Calculated properties

Formula & Symmetry & Method & Result \\
\hline
lithium strontium scandium fluoride (LiSrScF$_{6}$) & P$\bar{3}$1c & DFT (r2SCAN) & volume 14.1 Å3/atom \\
ordered TlGa$_{0.5}$Al$_{0.5}$Te$_{2}$ & I$\bar{4}$2m & hybrid DFT (HSE06) & calculated E$_{g}$ 1.06 eV \\